VWCN (space group P3m1), -0.8% uniaxial strain along [11-20] by vdW-DF-cx -> density of states within about 0.2 eV of the Fermi energy 0.215 states/eV per atom, Fermi-surface average of vF 2.731 10⁵ m/s, strain energy per atom 1.183 meV per atom, uniaxial tensile stress (negative in compression) -4.881 GPa